a regular Ga-O bond near the interface of amorphous HfO2 on amorphous InGa3Zn2O8, 2.2 Å into the amorphous InGa3Zn2O8 from interface 1, total charge 0, reaction: Ga-O + NH3 → Ga-NH2 + H-O
functional: RPBE
remark: one path at one site in one model; the products have a lower arrangement; not checked against measurements
energy of the final state relative to the neutral site alone and NH3 in the gas: 2.53 eV

a regular Si-O bond near the interface of HfO2/SiO2 on Si0.75Ge0.25(001) strained to Si, 0.5 Å into the amorphous SiO2 from interface 1, the upper (001) face of Si0.75Ge0.25 against SiO2, total charge 0, reaction: Si-O + NH3 → Si-NH2 + H-O
functional: RPBE
remark: one path at one site in one model; the products have a lower arrangement; not checked against measurements
energy of the final state relative to the neutral site alone and NH3 in the gas: 1.87 eV

normal In-O bond near the interface of a-Al2O3 on a-InGaZnO4, 2.0 Å into the amorphous InGaZnO4 from interface 1, total charge 0, reaction: In-O + NH3 → In-NH2 + H-O
functional: r²SCAN
remark: one path at one site in one model; the bonds that change differ from those named; an end point may not be fully relaxed; the path dips below its end; not checked against measurements
energy of the final state relative to the neutral site alone and NH3 in the gas: 0.38 eV

an O vacancy near the interface of Si4O5N2 on Si(001), 0.3 Å into the amorphous Si4O5N2 from interface 1, total charge 0, reaction: Si-Si + NH3 → Si-NH2 + H-Si
functional: HSE06
remark: one path at one site in one model; an end point may not be fully relaxed; not checked against measurements
energy of the final state relative to the neutral site alone and NH3 in the gas: -0.72 eV